DFT results

## Ni₈In(110) surface (space group I4/mmm), 10.7 Å thin film
LDA results
D(E) averaged from about 0.2 eV below to about 0.2 eV above EF: 1.781 states/eV per atom
spin polarisation near the Fermi level: -67.34 %
maximum spin magnetic moment on a single atom: 0.524 μ_B

## CaInF₆(001) surface (space group Fm3̄m), 12.9 Å thin film
r2SCAN+D3(BJ) results
D(E) averaged from about 0.2 eV below to about 0.2 eV above EF: 2.051 states/eV per atom

## D024 ZrPt3 (space group P63/mmc), (0001) surface, 11.5 Å film
HSE06 results
D(E) averaged from about 0.2 eV below to about 0.2 eV above EF: 0.287 states/eV per atom

## Pt₂Ni₂Cu₅Al(100) surface (space group C2), 6.3 Å thin film
HISS results
D(E) averaged from about 0.2 eV below to about 0.2 eV above EF: 0.247 states/eV per atom

## TaRh₂(010) surface (space group Cmmm), 17.9 Å thin film
PBEsol results
D(E) averaged from about 0.2 eV below to about 0.2 eV above EF: 0.544 states/eV per atom

## W₂IrRh, (110) thin film, slab thickness of about 8 Å
HSE06 results
D(E) averaged from about 0.2 eV below to about 0.2 eV above EF: 0.732 states/eV per atom

## Mn₄CoAl₅(110) surface (space group P4/mmm), 5.8 Å thin film
HSE06 results
D(E) averaged from about 0.2 eV below to about 0.2 eV above EF: 0.269 states/eV per atom
spin polarisation near the Fermi level: -12.83 %
maximum spin magnetic moment on a single atom: 4.142 μ_B

## MoMnAs, (110) film, about 8 Å thick (on the ordered crystal's own axes), with Cr for the outermost Mn
r²SCAN results
remark: doubtful
D(E) averaged from about 0.2 eV below to about 0.2 eV above EF: 0.528 states/eV per atom
spin polarisation near the Fermi level: 4.56 %
maximum spin magnetic moment on a single atom: 2.784 μ_B

## perovskite RbCuF₃ (space group I4/mcm)
HSE06 results
D(E) averaged from about 0.2 eV below to about 0.2 eV above EF: 0.162 states/eV per atom

## FeIr₈(110) surface (space group I4/mmm), 11.4 Å thin film
PBEsol results
D(E) averaged from about 0.2 eV below to about 0.2 eV above EF: 1.094 states/eV per atom
spin polarisation near the Fermi level: 4.98 %
maximum spin magnetic moment on a single atom: 2.090 μ_B

## Hf₅VRu₄ (space group P4/mmm)
N12 results
remark: not the ground state; doubtful
D(E) averaged from about 0.2 eV below to about 0.2 eV above EF: 0.644 states/eV per atom

## RuCoGa₂(110) surface (space group Fm3̄m), 8.3 Å thin film
LDA results
D(E) averaged from about 0.2 eV below to about 0.2 eV above EF: 1.047 states/eV per atom